First-principles data

Calculations on orthorhombic Sr2NiAuSn4 (Amm2) with DFT-r2SCAN yield a N(EF) with SOC of 0.37 per eV per atom.

With DFT-r2SCAN, we obtain for cubic HfTiMoAl (F-43m) a N(EF) with SOC of 0.64 per eV per atom.